First-principles data

SevenNet-0 (machine-learned potential) predicts that elpasolite Cs2NaScBr6 has an average volume per atom of 36 Å^3/atom.
r²SCAN gives BaHfBi2 (space group R-3m) (+2% biaxial (0001) strain at constant perpendicular cell length) an average nearest-neighbor distance of 3.189 Å, a minimum distance from Ba to its nearest neighbors of 3.553 Å and a largest Ba–ligand distance in the first coordination shell of 3.553 Å.
MACE-MPA-0 (machine-learned potential) predicts that Sr2CuInO3S (space group P4/nmm) has an average volume per atom of 17 Å^3/atom.
PET-MAD-S 1.6 (machine-learned potential) gives In2Ga2Sb3As (space group P3m1) (+3% biaxial strain in the (0001) plane) (remark: without LO-TO splitting) a highest optical phonon frequency at Γ of 216 1/cm.
r²SCAN gives Ga3BNSb3 (space group Amm2) (remark: without LO-TO splitting) a highest optical phonon frequency at Γ of 620 1/cm.
TASK gives ordered KAl0.5In0.5O2 (space group P2/m) a calculated electronic band gap of 4.8 eV.
SG4 gives Ca3SeC3 (space group P-6m2) (ε_[0001] = -1.5%, uniaxial) a strain-induced change in total energy of 1.710 meV atom⁻¹ and a longitudinal stress in uniaxial tension (+) or compression (−) of -1.878 GPa.
GGA-PBEsol predicts that CuPt-ordered InAlP2 (space group R3m) has an average volume per atom of 23 Å^3/atom.